* HgP2 (P-3m1): DFT (LDA) electronic DOS in a window of about ±0.4 eV centered on the Fermi energy 0.063 states/eV per atom
* LaZnSi (P63/mmc), lithium on the zinc site, 1 out of 12: r2SCAN+SOC electronic DOS in a window of about ±0.4 eV centered on the Fermi energy 0.559 states/eV per atom
* Ti3Ir2PdZnIn2 (Amm2): DFT (LDA) electronic DOS in a window of about ±0.4 eV centered on the Fermi energy 0.657 states/eV per atom
* MgLaCu2Si2 (C2/m), neutral magnesium-site vacancy, cell size N_atoms = 24: DFT-PBEsol (remark: doubtful: it relaxed to a cell whose proportions differ from the given one's by over 8%) electronic DOS in a window of about ±0.4 eV centered on the Fermi energy 0.445 states/eV per atom
* Ti2Ag (I4/mmm), tin on the titanium site, 1 out of 18: DFT-PBEsol electronic DOS in a window of about ±0.4 eV centered on the Fermi energy 0.808 states/eV per atom
* V2MoB6 (P6/mmm), Ti substituting for V, 1 in 6: HSEsol electronic DOS in a window of about ±0.4 eV centered on the Fermi energy 0.288 states/eV per atom
* Fe4RuSi7 (Amm2), widely separated impurity pair: DFT (LDA) electronic DOS in a window of about ±0.4 eV centered on the Fermi energy 0.624 states/eV per atom
* ordered FeGa0.25Al0.75 (Pmmm), nickel on the iron site (next to 6 Al and 2 Ga), 1 out of 16: vdW-DF2 electronic DOS in a window of about ±0.4 eV centered on the Fermi energy 1.070 states/eV per atom, spin polarization near the Fermi level -43.61 %, net magnetic moment of the simulation cell (spin only) 7.634 Bohr magnetons, largest atomic spin magnetic moment 0.896 Bohr magnetons
* Ti3CrC4 (R-3m), tantalum on the titanium site (site 2 of 2), 1 out of 12: DFT-PBEsol (remark: doubtful: the cells may differ in a second way, such as a distortion that only some of them made, so their differences needn't come from the stated change) electronic DOS in a window of about ±0.4 eV centered on the Fermi energy 0.344 states/eV per atom, net magnetic moment of the simulation cell (spin only) 0.000 Bohr magnetons, largest atomic spin magnetic moment 0.000 Bohr magnetons
* Sc2AsSe (P4/mmm): WC electronic DOS in a window of about ±0.4 eV centered on the Fermi energy 0.396 states/eV per atom
* HfGe2 (C2/c), Ta substituting for Hf, 1 in 10: DFT-r2SCAN electronic DOS in a window of about ±0.4 eV centered on the Fermi energy 0.317 states/eV per atom
* hcp silver (P63/mmc), manganese on a lattice site, 1 out of 36: DFT-r2SCAN electronic DOS in a window of about ±0.4 eV centered on the Fermi energy 0.269 states/eV per atom, spin polarization near the Fermi level -3.55 %, largest atomic spin magnetic moment 4.308 Bohr magnetons
* ZrTaAlC (Imm2): HSE12s electronic DOS in a window of about ±0.4 eV centered on the Fermi energy 0.274 states/eV per atom
* CoNi2CuAl4 (P4mm): DFT-r2SCAN electronic DOS in a window of about ±0.4 eV centered on the Fermi energy 0.312 states/eV per atom, spin polarization near the Fermi level 7.07 %, largest atomic spin magnetic moment 0.776 Bohr magnetons
* ScTaS4 (P2/m), arsenic on the sulfur site (next to 2 Sc and 1 Ta), 1 out of 16: rev-vdW-DF2 electronic DOS in a window of about ±0.4 eV centered on the Fermi energy 0.271 states/eV per atom
* Sc8As4S3 (C2/m), In substituting for Sc (next to 3 As and 2 S), 12.5% In: DFT-HSE06 electronic DOS in a window of about ±0.4 eV centered on the Fermi energy 0.276 states/eV per atom